1. HfTeCl2 (R3m): TPSS m_e* 0.62 m0
2. Ca₂MgY (P4mm): mBEEF density of electronic states g(E) within roughly 0.2 eV on either side of the Fermi level 1.223 states/eV per atom, Fermi-surface average of v_F 2.400 10⁵ m/s